L10 AuCu in P4/mmm, +1% uniaxial strain along [100] by r²SCAN → computed electronic band gap 0.00 eV
tetragonal Hf$_2$PdAu$_3$ in P4mm by r²SCAN → a 3.521 Å, cell length c 8.671 Å, calculated density 16.28 g/cm3, nearest-neighbor distance averaged over all atoms 2.848 Å, average distance d$_{avg}$ from Hf to the 10 nearest atoms 2.879 Å